HSE06 hybrid DFT gives Mo2FeNaO8 (space group C2/c) a theoretical band gap of 3.78 eV.